Calculated properties

When H₂O* on Ir(211) with C5H5 preadsorbed at 1.6 nm⁻² (1.82 nm² of surface per periodic cell) is calculated with rev-vdW-DF2 (remark: this method missed its lab check on clean surfaces), the adsorption energy (negative if bound) is -0.64 eV.
When a Li-on-Mo substitution (Li(Mo)) in rhombohedral MoS₂ is calculated with r2SCAN+rVV10 with HSE06 band edges (remark: such peaks were too low in GaN), the emission peak if radiative (hole capture at charge -2) is 0.83 eV.